With r²SCAN+rVV10 with HSE06 band edges, we obtain for F-43m GaP(100) on P21/c ZnAs2(100) a VBO (GaP − ZnAs2) of -0.835 eV and a CBO (GaP − ZnAs2) of 0.497 eV.
Calculations on NaMgAs (001) [P4/nmm] covered by SrCuAs (10-10) [P6_3/mmc] with r²SCAN+rVV10 with HSE06 band edges yield a VBO (SrCuAs − NaMgAs) of 0.937 eV and a CBO (SrCuAs − NaMgAs) of -0.294 eV.
Calculations on P-4m2 InGaAs2(001) [zincblende (100)] on Pnma CuSbS2(001) with r²SCAN+rVV10 with HSE06 band edges yield a VBO (InGaAs2 − CuSbS2) of 0.745 eV and a CBO (InGaAs2 − CuSbS2) of -0.335 eV.
With r²SCAN+rVV10 with HSE06 band edges, we obtain for CdTe (110) [F-43m] covered by CeO2 (110) [Fm-3m] a VBO (CeO2 − CdTe) of -2.16 eV and a CBO (CeO2 − CdTe) of 0.0267 eV.
Calculations on Al2TiO5 (011) [Cmcm] covered by CdS (11-20) [P6_3mc] with r²SCAN+rVV10 with HSE06 band edges yield a VBO (CdS − Al2TiO5) of 1.91 eV and a CBO (CdS − Al2TiO5) of -0.618 eV.
With r²SCAN+rVV10 with HSE06 band edges, we obtain for Cu2ZnGeS4 (110) [I-42m] covered by MgO (100) [Fm-3m] a VBO (MgO − Cu2ZnGeS4) of -1.54 eV and a CBO (MgO − Cu2ZnGeS4) of 3.49 eV.
Calculations on Fm-3m MgSe(100) on F-43m GaN(110) with r²SCAN+rVV10 with HSE06 band edges yield a VBO (MgSe − GaN) of 1.20 eV and a CBO (MgSe − GaN) of 0.736 eV.
With r²SCAN+rVV10 with HSE06 band edges, we obtain for Si (100) [Fd-3m] covered by NiO (100) [Fm-3m] a VBO (NiO − Si) of -1.98 eV and a CBO (NiO − Si) of 1.53 eV.